First-principles data

Formula & Space group & Functional & Remark & Single-crystal elastic constant C11 [GPa] & Single-crystal elastic constant C12 [GPa] & Single-crystal elastic constant C13 [GPa] & Single-crystal elastic constant C33 [GPa] & Single-crystal elastic constant C44 [GPa] \\
\hline
LaLi3Al2 & P6/mmm & HSE & doubtful: the cell is unstable against strain in DFT & 13.06 & 89.44 & 9.46 & 74.39 & 29.41 \\